First-principles data

| Crystal | Theory | Estimated Stokes shift of Ce³⁺ [eV] | Estimated width of each of Ce³⁺'s two emission bands at 300 K [meV] |
|---|---|---|---|
| CaC2-type barium peroxide | an estimate of Ce³⁺'s light (r2SCAN+U ΔSCF and a learned potential's force constants) | 0.26 | 211 |